According to rev-vdW-DF2, O adatom on Mo(321) already carrying 7.2 Cl atoms/nm² (1.11 nm² cell) (remark: this method missed its lab check on clean surfaces) has an E_form using H2O gas and H2 gas as references of -1.33 eV and an E_ads − E_ads(clean surface), positive if weaker of 0.49 eV.

According to HSE06 (relaxed in HSE06), a substitutional nitrogen impurity (N_O) in an amorphous oxide of Ga and Zn in the atomic ratio 5:1 (at an O site originally bonded to Ga at 1.84 Å, Ga at 1.88 Å, Ga at 1.90 Å, Fermi level at the conduction band minimum, against ½N2 and ½O2) (remark: a learned potential made the glass; not checked against measurements, and a related check on crystals missed; one site in one model) has an E_f (q = +1) of 6.46 eV, an E_f (q = 0) of 4.48 eV and an E_f (q = -1) of 3.05 eV.